DFT results

According to r2SCAN+rVV10, the reaction Si-O + HCl → Si-Cl + H-O of one molecule with one Si-O bond in SiO₂ with an amorphous structure (at one 1.61 Å bond picked as typical, with the attacked Si bonded to 4 O, and the leaving O to 2 Si at an angle of 158° to the bond, with the molecule beside it, before it reacts) (remark: a learned potential made the glass) has a Si–O distance (attacked atom to leaving atom) of 1.61 angstrom, a distance from the molecule-derived Cl to the attacked Si site of 3.54 angstrom, a Cl–H distance (Cl from the molecule, H the transferred atom) of 1.29 angstrom and a d(O_leaving–H_transferred) of 2.69 angstrom.
At the harmonic transition-state theory on RPBE//rev-vdW-DF2 level, the reaction Cu(cod)* → Cu(cyclo[CH2CH2CHCHCH2CHCHCH])* + H* on Cu(111) (cod: 1,5-cyclooctadiene) (remark: the barrier may be too low, as DFT didn't follow the whole path) shows a log10 of the forward rate constant in s⁻¹ at 200 °C of -1.5, a log10 of the forward rate constant in s⁻¹ at 300 °C of 1.0, a log10 of the forward rate constant in s⁻¹ at 400 °C of 2.8 and a log10 of the site-normalized backward rate constant in s⁻¹ at unit coverages, 300 °C of 8.4.
According to scalar-relativistic r2SCAN, the copper–gallium neutral-atom pair in isolation (lowest electronic state found, relative to the separate atoms) (remark: not checked against measurements) has a V(r = 1.2 Å) of 35.08 eV, a V(r = 1.3 Å) of 21.17 eV, a V(r = 1.4 Å) of 12.59 eV, a V(r = 1.5 Å) of 6.966 eV, a V(r = 1.6 Å) of 3.367 eV and a V(r = 1.8 Å) of -0.422 eV.
At the DFT-r2SCAN level, interstitial H next to interstitial N in monoclinic HfO2 [P21/c] (charge +2, C1 symmetry, local vibrational mode: the 3rd highest of 4, a bend or wag of H across its bond to N) (remark: the structure may be metastable in r2SCAN) shows a KE(defect H)/KE(mode) of 0.88, a KE(defect N)/KE(mode) of 0.06 and a normalized kinetic energy distribution (KED) weight in the mode for a neighboring O atom 1.44 Å away from the defect's N of 0.04.
At the r2SCAN on HSE06 geometries level, N on the O site next to Cu on the Zn site in B4 zinc oxide (charge 0, spin 1, about C1 symmetry) shows a total net spin on copper atoms of 0.75 electrons, a total net spin on nitrogen atoms of 0.67 electrons, a total net spin on oxygen atoms of 0.44 electrons and a total net spin on zinc atoms of 0.14 electrons.
At the DFT-PBEsol level, C_i at the tetragonal WSi₂(110)/Ta-terminated WC-type TaN(0001) coincidence-lattice interface (one solute atom per 0.71 nm², matched at 4:9 surface cells, rotated by 0.2°, TaN strained by 3.1% and 2.3%) (remark: the same calculation in r2SCAN missed its lab check; an idealized interface, with no sites tried inside the TaN; the conductor would break within itself first) shows a Rice-Wang change in cleavage work per impurity atom (negative when embrittling), impurity left on the WSi₂ side of the cleaved interface of 0.03 eV.
At the vdW-DF2 level, N₂ over Ru(0001) partly covered by a (2×2) O adlayer of one-quarter monolayer in hcp threefold hollows (coverage 0.99 per nm², intact) (remark: not checked against measurements) shows an E_slab+ads − E_slab − E_ads,free of -0.54 eV.
At the r2SCAN+rVV10 level, the reaction HfCl4 → HfCl3* + Cl* at a full inhibitor layer of acetylacetone (enol) (bound by Hacac + OH* → C5H7O2* + H2O; 2.8 per nm²) on wurtzite CoO(0001) with 5.7 bridging OH per nm² (a model of cobalt's native oxide) (1.40 nm² cell) (remark: an unconfirmed saddle) shows a reacting Hf–O bond distance at the saddle point of 1.88 angstrom, a reacting Cl–Co bond distance at the saddle point of 2.31 angstrom and a reacting Hf–Cl bond distance at the saddle point of 3.22 angstrom.
At the DFT-HSE06 level, Cr on Li's site in ferroelectric LiNbO3 [R3c] (remark: a further charge may be stable; this method missed its lab check) shows a max. stable charge state q of 5 e and a minimum stable charge state of 0.00 e.
At the RPBE//r2SCAN+rVV10 level, the reaction Hf(NMe2)2* + F* + Ga(NMe2)3(g) → Hf(NMe2)3* + GaF(NMe2)2(g) at a top Hf atom (originally bonded to already come out onto the surface, 6.3 Å from its site, and has 6 F) on fluorinated monoclinic HfO2(-111), with 18.3 F per nm² (in a rebuilt form of the surface, 1.31 nm² cell) (remark: not checked against measurements; the surface has many rebuilt forms, and lower ones may exist; the surface is metastable, as it has a lower form) shows a ΔE_uptake of the ligand of 0.30 eV.
At the PBE0-D3(BJ)//ωB97X-D3(BJ) level, the gas-phase ion-pair formation e⁻ + HfEtCl3 → HfCl3⁻ + C2H5⁺ + e⁻ (remark: not checked against measurements) shows a thermochemical reaction threshold ΔE(0 K) of 10.06 eV.
At the PBEsol on HSE06 geometries level, a Zn-on-Ga antisite defect next to a Ga-on-Zn antisite defect in IGZO [No. 10] (Ga and Zn ordered in rows, charge +1, spin 1/2, about C1 symmetry, nucleus: In with 6 O at 2.15 to 2.21 Å, 4.68 Å from the atom with the most spin) (remark: the isotropic part lacks core polarization) shows a ¹¹⁵In isotropic hyperfine constant of -17.5 MHz and a ¹¹⁵In anisotropic HF coupling A_aniso (A∥ = A_iso + 2A_aniso) of 0.67 MHz.
According to RPBE on rescaled PBEsol geometries, the (701) surface of Rh [Fm-3m] (unreconstructed, vicinal to (100)) (remark: not checked against measurements) has a surface energy per unit area of 2.24 J/m2.
At the a collision-limit estimate on CCSD(T)//PBE0-D3(BJ) level, the gas-phase reaction SiCl(OMe)3 → SiCl(OMe)2 + OMe (remark: not checked against measurements) shows an upper bound on log10(k∞/s⁻¹) at 200 °C of -37.5, an upper bound on log10(k∞/s⁻¹) at 300 °C of -27.6 and an upper bound on log10(k∞/s⁻¹) at 400 °C of -20.5.
At the DFT-r2SCAN level, Ti-vacancy-assisted migration of Ti-site Au in C54 titanium disilicide [No. 70] (path: the lowest for long-range travel along one line) (remark: a rival form or path lies close; not checked against measurements) shows a lowest eigenvalue of the saddle-point elastic dipole tensor relative to the orientation-averaged ground state (positive for lattice expansion) of 0.4 eV, an intermediate principal component of the activation elastic dipole, saddle point minus orientation-averaged ground state (positive if it expands the crystal) of 6.6 eV and a highest principal value of the activation elastic dipole tensor (saddle point minus orientation-averaged ground state, positive for expansion) of 18.2 eV.
At the r2SCAN+rVV10 level, Ce-substituted ZrO₂ with the tetragonal P42/nmc structure and an Ce cation fraction of 37.5% (stress-free, one quasi-random Zr20Ce12O64 cell) (remark: this method missed its lab check; the antipolar phase is strongly distorted) shows an energy relative to the antipolar Pbca phase of -38.8 meV per formula unit.